Compound; Space group; Theory; Mean atomic volume [Å3/atom]
Ta5Nb; P-3m1; r2SCAN; 18.1